First-principles data

rev-vdW-DF2 run on SiHCl3 adsorbed on Si-terminated tetragonal MoSi2(112) precovered with 16.9 F per nm², 1.24 nm² cell (remark: the surface itself rearranges; may include a further rebuilding of the surface) finished: longest Cl-Si bond length within the adsorbate = 2.05 Å, Si-H bond length within the adsorbate = 1.48 Å